First-principles data

compound & symmetry & case & functional & remark & result \\
\hline
cubic yttrium oxide & - & oxygen vacancy adjacent to yttrium-site aluminum (V_O–Al_Y), in its lowest form at each charge & HSE06 & not checked against measurements & lowest principal value of the force dipole tensor at defect charge q = 0 (positive when it dilates the crystal) -10.2 eV; intermediate eigenvalue of the elastic dipole tensor in charge state 0 (positive for lattice expansion) -6.8 eV; largest eigenvalue of the defect force-dipole tensor at charge 0 (positive when the defect expands the lattice) -5.8 eV \\
HfZrO4 & Pc & Mg on Hf's site next to a vacancy of O, an ordered alloy, in its lowest form at each charge & r²SCAN & the supercell may bias an open shell's anisotropy; not checked against measurements & minimum eigenvalue of the elastic dipole tensor P(q = -1), electron chemical potential at the VBM (positive for a defect that expands the host) -3.7 eV; second-largest principal value of the elastic dipole tensor P_ij at q = -1 with the Fermi level at the valence band edge (positive sign for expansion) 2.1 eV; largest eigenvalue of the defect force-dipole tensor at charge -1, with the Fermi level at the valence band edge (positive when the defect expands the lattice) 4.4 eV \\
rock-salt TaC & Fm-3m & Cu on Ta's site next to a vacancy of Ta, in the lowest form on its migration path & r²SCAN & a rival form or path lies close; not checked against measurements & lowest principal elastic dipole moment (positive sign: defect expands the lattice) -9.0 eV; P_2, elastic dipole tensor eigenvalue with P_1 ≤ P_2 ≤ P_3 (positive for expansion) -4.2 eV; P_1 (elastic dipole principal values ordered P_1 ≥ P_2 ≥ P_3, positive for dilatation of the crystal) -3.7 eV \\
Si (silicon) & - & selenium-vacancy complex (V_Si–Se_Si), in its lowest form at each charge & DD-r2SCAN & - & minimum eigenvalue of the elastic dipole tensor P(q = -1), electron chemical potential at the VBM (positive for a defect that expands the host) -16.2 eV; second-largest principal value of the elastic dipole tensor P_ij at q = -1 with the Fermi level at the valence band edge (positive sign for expansion) -5.4 eV; largest eigenvalue of the defect force-dipole tensor at charge -1, with the Fermi level at the valence band edge (positive when the defect expands the lattice) -4.0 eV \\
quartz-type germanium dioxide & - & interstitial zirconium (Zr_i), in the lowest form on its migration path & r²SCAN & a rival form or path lies close; not checked against measurements & minimum eigenvalue of the elastic dipole tensor P(q = +4), electron chemical potential at the VBM (positive for a defect that expands the host) -5.5 eV; second-largest principal value of the elastic dipole tensor P_ij at q = +4 with the Fermi level at the valence band edge (positive sign for expansion) -0.9 eV; largest eigenvalue of the defect force-dipole tensor at charge +4, with the Fermi level at the valence band edge (positive when the defect expands the lattice) 5.1 eV \\
MgO (magnesium oxide) & - & magnesium-site titanium adjacent to magnesium-site boron (Ti_Mg–B_Mg), in its lowest form at each charge & r²SCAN & the supercell may bias an open shell's anisotropy; not checked against measurements & minimum eigenvalue of the elastic dipole tensor P(q = +1), electron chemical potential at the VBM (positive for a defect that expands the host) 3.0 eV; second-largest principal value of the elastic dipole tensor P_ij at q = +1 with the Fermi level at the valence band edge (positive sign for expansion) 7.5 eV; largest eigenvalue of the defect force-dipole tensor at charge +1, with the Fermi level at the valence band edge (positive when the defect expands the lattice) 10.0 eV \\
GaN (gallium nitride) & - & gallium-site manganese adjacent to gallium-site germanium (Mn_Ga–Ge_Ga), in its lowest form at each charge & r²SCAN & not checked against measurements & lowest principal value of the force dipole tensor at defect charge q = 0 (positive when it dilates the crystal) 2.9 eV; intermediate eigenvalue of the elastic dipole tensor in charge state 0 (positive for lattice expansion) 2.9 eV; largest eigenvalue of the defect force-dipole tensor at charge 0 (positive when the defect expands the lattice) 4.1 eV \\
β-Si3N4 & P63/m & Mg on Si's site next to Ti on Si's site, in its lowest form at each charge & r²SCAN & the supercell may bias an open shell's anisotropy; not checked against measurements & minimum eigenvalue of the elastic dipole tensor P(q = -1), electron chemical potential at the VBM (positive for a defect that expands the host) 22.6 eV; second-largest principal value of the elastic dipole tensor P_ij at q = -1 with the Fermi level at the valence band edge (positive sign for expansion) 26.1 eV; largest eigenvalue of the defect force-dipole tensor at charge -1, with the Fermi level at the valence band edge (positive when the defect expands the lattice) 31.9 eV \\